DFT results

SiMe3(OMe) adsorbed on bare Rh(111), intact molecule, surface coverage 1.01 nm^-2 by rev-vdW-DF2 -> shortest bond length between an O atom of the adsorbate and an Rh atom of the surface 2.38 Å